First-principles data

r2SCAN on r2SCAN+rVV10 geometries run on bare (010) surface of NiSi (space group Pnma, b < a and b < c), surface Ni atom (bonded to 5 Si, and to Cl of the adsorbate; level with the adsorbate-free surface's top heavy atom) beside reacted SnCl4 (split into Cl2Sn (on Ni and Si) and 2 × Cl (on Si)), θ = 0.89 nm⁻² (remark: the thin slab distorts; the surface is metastable, as it has a lower form; other products may be lower) finished: ground-state Bader charge of Ni = -0.11 e, final-state partial charge on Ni from Bader analysis, including the charge of the core hole = 0.19 e